DFT results

formula & space group & system & method & result \\
\hline
ordered SnS1.25Se0.5Te0.25 & Cm & +2.25% biaxial strain in the (001) plane & GGA-PBEsol & energy relative to the unstrained structure 6.394 meV/atom; average in-plane stress (tensile positive) 1.788 GPa \\
ordered Sn0.5Ge0.5O2 & Cmmm & -1.5% uniaxial strain along [010] & GGA-PBE & energy relative to the unstrained structure 3.179 meV/atom; axial stress under uniaxial loading (tensile positive) -5.768 GPa \\
ordered SrZr0.5Ti0.5O3 & Fm-3m & -1% uniaxial strain along [001] & r²SCAN & energy relative to the unstrained structure 1.381 meV/atom; axial stress under uniaxial loading (tensile positive) -3.212 GPa \\
rhombohedral GeTe & - & -0.8% biaxial strain in the (11-20) plane & CHGNet 0.3.0 (machine-learned potential) & energy relative to the unstrained structure 0.234 meV/atom; average in-plane stress (tensile positive) -0.139 GPa \\